Simulation summary

Task: estimate the DFT-PBEsol result for zirconium replacing vanadium (Zr_V) in Ru3V2 [I4/mmm, No. 139] (site fraction 1/10).
Answer: ΔE_sub 0.16 eV

Q: What does r2SCAN+rVV10 give for a nanosheet of ordered Hf0.75Ti0.25S0.75Se1.25 [Pm, No. 6] (1 monolayer)?
A: The E_vac − E_VBM is 5.93 eV.